Crystal & Symmetry & Case & Method & Result & experimental value \\
\hline
KNaMgCdBi2 & Pmm2, #25 & - & MACE-MPA-0 (machine-learned potential) & K0 14 GPa & - \\
SrAsH & R3m & - & r²SCAN-L & effective mass of electrons 0.39 m0 & - \\
Sn2Hg2ZnSe5 & I-4m2, #119 & - & r2SCAN meta-GGA & effective mass of electrons 0.39 m0 & - \\
Eu3HgSTe3 & R3m, #160 & (11-20) biaxial strain, ε∥ = +3%, ε⊥ = 0 & HSE06 hybrid DFT & net magnetic moment μ 2.6 μB per atom & - \\
Cd4S2SeTe & C2, #5 & - & B3LYP & computed energy gap 1.8 eV & - \\
Cu2ZnSi2 & C2/m, #12 & +1% equibiaxial strain in (001) & r2SCAN meta-GGA & density of states N(E) averaged over approximately EF ± 0.2 eV 0.292 states/eV per atom; average in-plane stress (σxx + σyy)/2 (tensile > 0) 1.648 GPa & - \\
CsNa2Bi & R3m & - & HSE06 hybrid DFT & E_form -0.4 eV per atom & - \\
Cd2LuSbO6 & C2/m & - & r2SCAN meta-GGA & effective mass of electrons 0.26 m0 & - \\
TiRh4ZnCdAl & P4mm, #99 & uniaxial strain ∥ [001]: +3%, transverse dimensions constant & r2SCAN meta-GGA & mean nearest-neighbor separation 2.657 Å; minimum distance from Ti to its nearest neighbors 2.642 Å; maximum first-shell bond length around titanium 3.305 Å & - \\
CuCo2CrO4 & C2/m, #12 & +1.6% equibiaxial strain in (001) & PET-OMat-S (machine-learned potential) & average volume per atom 11 Å³ per atom & - \\
BaSrPb2Te4 & P2/m, #10 & - & HSE06 hybrid DFT & computed direct gap Eg,dir 2.149 eV & - \\
PuSi2 & Cmmm & - & PET-OMat-S (machine-learned potential) & Debye temperature derived from elastic moduli 307.5 K & - \\
Ta3Nb2W3 & Immm, #71 & - & r2SCAN meta-GGA & average volume per atom 17 Å³ per atom & - \\
rock-salt RbF & Fm-3m, #225 & uniaxially strained by +2% along [001] & DFT (PBEsol) & minimum optical phonon frequency ω_min at the Γ point (imaginary modes negative) 122.2 1/cm; average electronic part of the relative permittivity 2.131; directionally averaged long-wavelength refractive index 1.460; optical birefringence (extraordinary minus ordinary) -0.004 & unstrained RbF (Fm-3m): electronic permittivity = 1.93 (square of refractive index); unstrained RbF (rock-salt, Fm-3m): refractive index = 1.399 (at 486 nm) \\
BaBe2CdB2O6F2 & P-3, #147 & - & r2SCAN meta-GGA & E_form -2.9 eV per atom & - \\
Cu3Ni2 & P-3m1 & - & HSE06 hybrid DFT & density of states N(E) averaged over approximately EF ± 0.2 eV 0.309 states/eV per atom & - \\